First-principles data

Formula  Symmetry  Functional  Result
neodymium nickel germanide (NdNi2Ge2)  No. 139  r²SCAN  mean on-site force constant Φii of Nd 107 N/m; mean on-site force constant Φii of Ni 106 N/m; mean on-site force constant Φii of Ge 152 N/m
BiGeSbO6  No. 163  r²SCAN  volume 12.7 Å3/atom